First-principles data

compound & symmetry & case & theory & remark & E_vac − E_CBM [eV] \\
\hline
Bi₃InSb₂Te₉ & - & neutral Te monovacancy (site 7 of 9) in a sheet, periodic cell with 30 atoms & LDA & - & 4.8 \\
H₂O₆P₂Zr & - & freestanding sheet & r²SCAN+rVV10 & - & 1.9 \\
BaCdOS & P63mc & (11-20) surface, 4.2 Å film & HSE06 & - & 1.8 \\
CaMnCl6 & - & neutral Mn-on-Cl antisite in a sheet, 32-atom cell & HISS & doubtful: a label or description may not fit the structure that was computed & 6.8 \\
barite-type BF₄K(1 0 0) slab & - & 13.0 Å thick layer & HSE06 & - & 0.5 \\
Cl₂GeY₂ & R3̄m & freestanding sheet, 1-layer-thick film & vdW-DF2 & - & 4.4 \\
BaCoO₂(101̄0) slab & P3₁21 & 11.5 Å thick layer & r2SCAN & doubtful: the cell isn't fully relaxed & 2.3 \\
KCdSbCl6 & P312 & (11-20) surface, 10.3 Å film & N12-SX & - & 3.2 \\
Li₂O(0 0 1) slab & P4₂/mnm & 9.2 Å thick layer & optB88-vdW & - & 2.1 \\
MgN₂Zr(1 0 1) slab & I4₁/amd & 16.0 Å thick layer & r²SCAN+SOC & - & 2.9 \\
Fe₂Nb₂O₇(0 1 0) slab & C2/m & 8.1 Å thick layer & r2SCAN & - & 4.1 \\
InLiSe₂(101̄0) slab & R3̄m & 5.6 Å thick layer & PBEsol & - & 4.2 \\
AuBiSr(112̄0) slab & P6₃mc & 4.8 Å thick layer & HSEsol+SOC & - & 3.0 \\
Cd₅Te₆Zn(101̄0) slab & P31m & 20.4 Å thick layer & HSE06 & - & 3.8 \\
In4GaAs5 & I-4m2 & (100) surface, 4.2 Å film & LDA & - & 4.0 \\
LuSeO3F & P21/m & (010) surface, 6.9 Å film & r²SCAN+D4 & - & 2.1 \\
Al₂AsB₃P₄(112̄0) slab & R3m & 6.9 Å thick layer & r2SCAN & - & 4.5 \\
barite-type BaCrO₄(1 0 0) slab & - & 13.5 Å thick layer & rMS-RPBEl & - & 2.7 \\
Br₃NiRb(101̄0) slab & P6₃/mmc & 6.3 Å thick layer & optPBE-vdW & not the ground state & 4.3 \\
KRhSe₂(101̄0) slab & P3̄m1 & 13.2 Å thick layer & TASK & - & 2.5 \\
ordered Na₀.₅Li₀.₅BeP(112̄0) slab & P3̄m1 & 3.6 Å thick layer & PBEsol & - & 2.3 \\
BrHIn(0 0 1) slab & C2/m & 8.9 Å thick layer & PBEsol & - & 2.8 \\
CaP4 & P21/c & (010) surface, 12.9 Å film & HSE06 & - & 3.4 \\
AuCsSe₃(1 0 0) slab & C2/c & 9.1 Å thick layer & HSE06 & - & 3.0 \\